crystal	space group	case	method	result
K2PdSe2	No. 71	-	r2SCAN+rVV10	compression modulus 34 GPa
PbHo2O2	Cmcm	temperature: 300	Boltzmann equation in the hybrid HSE06	HSE06-BTE average phonon linewidth normalized by frequency at room temperature 1.29 %; off-diagonal fraction κOD/κL at room temperature from phonon Boltzmann transport at the HSE06 level 1.90 %
LiSrSb2	No. 129	-	r2SCAN+rVV10	cell volume per atom 28.5 Å³ per atom
NiAsSe	No. 198	-	r2SCAN	enthalpy of formation -0.32 eV atom⁻¹
PbCu3Mg3Cd2V6O24	No. 1	-	r2SCAN+U	calculated Eg (direct) 1.97 eV
LiSrIn4	No. 71	-	r2SCAN	net magnetization 0.00 μ_B/atom
Ag2O3	No. 43	temperature: 300	HSE06	κL along c at room temperature (HSE06, phonon BTE) 16.53 W/m-K
La3Co2TlSn6	No. 65	(010) facet	r2SCAN+rVV10	surface energy γ 1.12 J/m²